Simulation summary

| Formula | Symmetry | Case | Theory | Remark | Result | lab value |
|---|---|---|---|---|---|---|
| MoPd2Au2 | P-3m1 | - | EAM (force field) | - | average volume per atom 16 Å^3/atom | - |
| NiCu3 | P4/mmm | (110) surface, 3.5 Å film | HISS | - | net magnetization 0.2 μ_B/atom | - |
| Hf3S2Se2Te2 | C2 | neutral Hf vacancy (site 1 of 3), 27-atom cell, from the pure elements | HSE06+D3(BJ) | doubtful: it includes the strain energy of another functional's geometry | defect formation energy 7.0 eV | - |
| monoclinic Ba2Hf3O8 | C2/m, No. 12 | substitutional P impurity at the O site (PO) (site 1 of 3), 1 in 16 | DFT (r2SCAN) | - | net magnetic moment of the simulation cell (spin only) 1 μB; maximum local spin moment 0.341 μB | - |
| Bi2AsSe | R-3m | - | r2SCAN+D3(BJ)+SOC | - | calculated E_gap 0.0 eV | - |
| chalcopyrite copper gallium selenide | I-42d, No. 122 | substitutional Rh impurity at the Cu site (RhCu), 1 in 8 | DFT-PBEsol | doubtful: the moment doesn't fit the electron count, so bands are partly filled on this k-mesh | net magnetic moment of the simulation cell (spin only) 0.737 μB; maximum local spin moment 0.335 μB | - |
| tetragonal Ti2NbCN2 | I4mm, No. 107 | (110) facet, 6.4 Å film | WC | doubtful: it includes the strain energy of another functional's geometry | surface energy σ 1.7 J m-2 | - |
| hexagonal K2AgAuTe2 | P-6m2, No. 187 | (11-20) facet, 9.4 Å film | hybrid DFT (HSE06) | - | calculated E_gap 2.6 eV | - |
| stannite Cu2HgSnSe4 | I-42m | - | hybrid DFT (HSE06) | - | calculated width of the largest electronic gap close to E_F 0.304 eV; calculated highest occupied to lowest unoccupied eigenvalue gap 0.304 eV | band gap 0.17 eV (stannite, 300 K, direct) |
| SrCa2N2 | P-3m1 | - | mBEEF | - | direction-averaged hole mass m_h (harmonic mean) 1.554 m_0 | - |
| Mg3VRh4 | P4/mmm | (110) surface, 10.8 Å film | DFT (r2SCAN) | - | net magnetization 0.1 μ_B/atom | - |
| orthorhombic CaO2 (calcium peroxide) | Immm, No. 71 | (001) facet, 13.7 Å film | DFT (LDA) | - | ionization potential (IP) 4.1 eV | - |
| tetragonal Pd2CuSn | P4/mmm, No. 123 | substitutional In impurity at the Sn site (InSn), 1 in 8 | DFT (r2SCAN) | - | lattice parameter a 3.981 angstrom; c-axis lattice parameter 7.762 angstrom; average of the 12 shortest interatomic distances from the doping site 2.798 angstrom; volume change per atom -0.164 % | - |
| tetragonal TiAg2 | P4/nmm, No. 129 | - | PET-OMat-S (machine-learned potential) | - | average volume per atom 18 Å^3/atom | - |
| Ga2Al4AsSb5 | Pmm2 | - | DFT (r2SCAN) | - | lattice parameter a 4.300 angstrom; lattice parameter b 12.94 angstrom; c-axis lattice parameter 6.068 angstrom | - |
| orthorhombic BaCrO4 (barium chromate) | Cmcm, No. 63 | (100) facet, 7.7 Å film | hybrid DFT (HSE06) | - | electron affinity 3.8 eV | - |
| tetragonal Ba4GeP | P4/mmm, No. 123 | substitutional C impurity at the P site (CP), 1 in 4 | DFT-PBEsol | - | density of states within about 0.4 eV of the Fermi energy 0.577 states/eV per atom | - |
| tetragonal NaAgGa2Te4 | I-42m, No. 121 | - | PET-OMat-S+D3(BJ) (machine-learned potential) | - | enthalpy of formation -0.3 eV per atom | - |
| orthorhombic Bi2Te3 (bismuth(III) telluride) | Pnma, No. 62 | two-dimensional crystal, 2 layers | r2SCAN+rVV10 | - | calculated E_g^dir 1.169 eV | bulk Bi2Te3 (R-3m): smallest direct gap 0.18 eV |
| chalcopyrite cadmium germanium arsenide | I-42d, No. 122 | - | hybrid DFT (HSE06) | - | calculated width of the largest electronic gap close to E_F 0.439 eV; calculated highest occupied to lowest unoccupied eigenvalue gap 0.439 eV | band gap 0.55 eV (chalcopyrite) |
| monoclinic Sr2GeO4 (strontium orthogermanate) | P2_1/c, No. 14 | substitutional Nb impurity at the Ge site (NbGe), 1 in 4 | DFT (r2SCAN) | - | net magnetic moment of the simulation cell (spin only) 0.999 μB; maximum local spin moment 0.625 μB | - |
| B4NP2As | Cm | Zn substituting for B (next to 3 As and 1 P), 1 in 16 | DFT (r2SCAN) | - | density of states within about 0.4 eV of the Fermi energy 0.045 states/eV per atom | - |
| orthorhombic Cr3PtAu4 | Cmmm, No. 65 | - | DFT-PBEsol | not the ground state; doubtful: it relaxed to a cell whose proportions differ from the given one's by over 8% | bulk modulus B_0 150 GPa | - |
| Mg3Zr2Ga3 | Pmmm | Li substituting for Mg (site 1 of 3), 1 in 12 | DFT-PBEsol | - | energy of substitution 0.0 eV | - |